formula & symmetry & case & functional & remark & result \\
\hline
Nb$_{3}$Mo$_{2}$Al & P4/mmm & - & r²SCAN & - & volume 17 Å³ per atom \\
LaTaO$_{4}$ (lanthanum tantalate) & Cmc2$_{1}$ & +3% uniaxial strain along [100], other dimensions held & r²SCAN & - & mean nearest-neighbor separation 2.035 Å; d$_{min}$(Ta–first shell) 1.910 Å; maximum first-shell bond length around tantalum 2.081 Å \\
NiRh$_{3}$Co$_{4}$ & P4mm & -2.25% uniaxial strain along [110] & GGA-PBEsol & - & calculated band gap E$_{g}$ 0.0 eV \\
Sc$_{3}$FeO$_{6}$ & Cmc2$_{1}$ & spins alternating (001) planes & r²SCAN & - & calculated density 4.277 g/cc; mean nearest-neighbor separation 1.976 Å \\
InRuMn2N & P4/mmm & - & HLE17 & - & net magnetization 1.4 μB/atom \\
Au$_{2}$MgSiS$_{3}$Se & Cm & - & WC & - & CBM effective mass 0.43 m_e \\
V$_{8}$Ge & I4/mmm & - & r²SCAN & - & calculated density 6.618 g/cc; mean nearest-neighbor separation 2.566 Å; lattice constant a 8.850 Å; unit-cell edge length c 3.076 Å; mean distance between the vanadium site and the 12 closest atoms 2.709 Å \\
CdTiTeO$_{6}$ & P312 & - & r²SCAN & - & lattice constant a 5.167 Å; unit-cell edge length c 4.812 Å; calculated density 5.729 g/cc; mean nearest-neighbor separation 1.976 Å \\
Y2Ni8SiGe & Immm & +2% biaxial strain in the (001) plane, other dimensions held & r²SCAN & - & mean nearest-neighbor separation 2.453 Å; d$_{min}$(Ni–first shell) 2.378 Å; maximum first-shell bond length around nickel 2.951 Å \\
SrAg$_{3}$ & R$\bar{3}$m & - & DFT-LDA & doubtful: it includes the strain energy of another functional's geometry & formation enthalpy -0.1 eV per atom \\
HfAlGe & Cmcm & - & HSE & doubtful: it includes the strain energy of another functional's geometry & formation enthalpy -0.5 eV per atom \\
VMoPd$_{8}$ & P4/m & - & SevenNet-0 (machine-learned potential) & - & modulus of rigidity (Hill average) 30.21 GPa; Young's modulus (Voigt–Reuss–Hill average) 85.76 GPa; stiffness matrix element C11 209.0 GPa; stiffness matrix element C12 145.0 GPa; stiffness matrix element C13 175.9 GPa; stiffness matrix element C33 183.4 GPa \\